[r2SCAN+U] Ni3V2O8 (space group Cmce), (010) surface, ending in half a plane of O over NiVO2, from the bulk band edges: CBM depth below vacuum = 5.20 eV
[HSE06 hybrid DFT] monoclinic AgNi(CO₃)₂ (space group C2/c), (1 1 1̄) surface plane, outermost layer 2 O, subsurface C, from the bulk band edges: CBM depth below vacuum = 6.10 eV
[r2SCAN meta-GGA] orthorhombic strontium gallium sulfide (SrGa₂S₄) (space group Fddd), (0 1 1) surface plane, outermost layer S, subsurface 3 S, from the bulk band edges: CBM depth below vacuum = 3.52 eV
[r2SCAN+rVV10] orthorhombic Sr₅In₂P₆ (space group Pbam), (1 0 0) surface plane, outermost layer P, subsurface Sr, from the bulk band edges: CBM depth below vacuum = 2.99 eV
[HSE06 hybrid DFT] monoclinic C₆H₁₅NO₈ (space group P2₁), (1 0 1) surface plane, outermost layer H (out of 3 H), subsurface HO, H, O, 2 H (out of 3 H) and N, from the bulk band edges: CBM depth below vacuum = 1.46 eV
[r2SCAN+rVV10] trigonal antimony tritelluride (Sb₂Te₃) (space group P3̄m1), (0001) surface plane, outermost layer Te, subsurface Sb, from the bulk band edges: CBM depth below vacuum = 4.31 eV
[HSE06 hybrid DFT] CoPO3F·3H2O (space group P-1), (11-1) surface, ending in 2 H over half a plane of O, half a plane of O and PO2FH2, from the bulk band edges: CBM depth below vacuum = 1.85 eV
[HSE06 hybrid DFT] AgCuAl2Te4 (space group I-4), (110) surface, ending in AgAlTe2 over CuAlTe, from the bulk band edges: CBM depth below vacuum = 3.42 eV
[HSE06 hybrid DFT] tetragonal copper(II) chromite (CuCr₂O₄) (space group I4₁/amd), (1 0 1) surface plane, outermost layer Cu, subsurface 2 O, from the bulk band edges: CBM depth below vacuum = 5.95 eV
[r2SCAN meta-GGA] monoclinic CaZrSiO₅ (space group C2/c), (1 1 0) surface plane, outermost layer O, subsurface CaSiO, O and O, from the bulk band edges: CBM depth below vacuum = 1.95 eV
[HSE06 hybrid DFT] monoclinic Cs₃AlO₃ (space group P2₁/c), (0 1 0) surface plane, outermost layer Cs, subsurface Cs and O, from the bulk band edges: CBM depth below vacuum = -0.72 eV
[HSE06 hybrid DFT] ZrGeO4 (space group I41/amd), (100) surface, ending in O over ZrGeO2, from the bulk band edges: CBM depth below vacuum = 2.64 eV
[HSE06 hybrid DFT] orthorhombic KLi₂BO₃ (space group Pnma), (0 1 1) surface plane, outermost layer K, subsurface Li and O, from the bulk band edges: CBM depth below vacuum = -2.34 eV
[HSE06 hybrid DFT] cubic ordered Hg₀.₇₅Zn₀.₂₅S (space group P4̄3m), (1 1 0) surface plane, outermost layer half a plane of Hg, subsurface S, from the bulk band edges: CBM depth below vacuum = 6.08 eV
[HSE06 hybrid DFT] trigonal rubidium hexafluorozirconate (Rb₂ZrF₆) (space group P3̄m1), (0001) surface plane, outermost layer Rb, subsurface 3 F, from the bulk band edges: CBM depth below vacuum = 0.50 eV
[r2SCAN+U] triclinic Mg₃Fe₄V₆O₂₄ (space group P1̄), (0 2 1) surface plane, outermost layer half a plane of O, subsurface O, O, O, O, half a plane of O and O, from the bulk band edges: CBM depth below vacuum = 5.53 eV
[HSE06 hybrid DFT] Cu2ZnSiTe2Se2 (space group Fmm2), (100) surface, ending in half a plane of Cu over Se, from the bulk band edges: CBM depth below vacuum = 4.47 eV
[r2SCAN+rVV10] C30H28Co2N6O10 (space group P-1), (100) surface, ending in H (out of CH2) over HO (out of C2H3O), O, H (out of CoHO), CoO (out of CoHO), CH, H, CHNO, CN, CH, C2H2 (out of C2H3O), C, C, CHNO, CH2, CH (out of CH2) and 2 C, from the bulk band edges: CBM depth below vacuum = 2.85 eV
[r2SCAN meta-GGA] orthorhombic CuGaTeS (space group I2₁2₁2₁), (1 1 0) surface plane, outermost layer CuGaTe₂, subsurface CuGaS₂, from the bulk band edges: CBM depth below vacuum = 4.30 eV
[HSE06 hybrid DFT] trigonal Ba₃CaBi₂O₉ (space group P3̄m1), (101̄0) surface plane, outermost layer half a plane of O, subsurface BaBiO, 2 O and BaCaO, from the bulk band edges: CBM depth below vacuum = 4.72 eV
[r2SCAN meta-GGA] monoclinic Cd₂Si₂AsP₃ (space group C2), (1 1 1̄) surface plane, outermost layer P, subsurface Cd, from the bulk band edges: CBM depth below vacuum = 3.87 eV
[HSE06 hybrid DFT] tetragonal BeZnGe₂As₄ (space group I4̄), (1 1 0) surface plane, outermost layer As, subsurface ZnGe, from the bulk band edges: CBM depth below vacuum = 3.94 eV
[r2SCAN+rVV10] rhombohedral HgCdSeS (space group R3m), (011̄8) surface plane, outermost layer HgSe (out of HgCdSeS), subsurface HgCdSeS, from the bulk band edges: CBM depth below vacuum = 5.61 eV
[HSE06 hybrid DFT] monoclinic La₂Ti₂SiO₉ (space group C2/m), (1 1 2̄) surface plane, outermost layer O, subsurface O and 2 O, from the bulk band edges: CBM depth below vacuum = 3.21 eV